r2SCAN+rVV10 run on La4IrTeS2 (space group P2/m) finished: interband part of Im ε(ω) at a photon energy of 3 eV = 7.8, interband part of Im ε(ω) at a photon energy of 5 eV = 8.2
r2SCAN run on Sc6CuAl5 (space group Cmmm) finished: interband part of Im ε(ω) at a photon energy of 0.5 eV = 19, interband part of Im ε(ω) at a photon energy of 0.75 eV = 12, interband part of Im ε(ω) at a photon energy of 1 eV = 16, interband part of Im ε(ω) at a photon energy of 1.25 eV = 23, interband part of Im ε(ω) at a photon energy of 1.5 eV = 29, interband part of Im ε(ω) at a photon energy of 2 eV = 26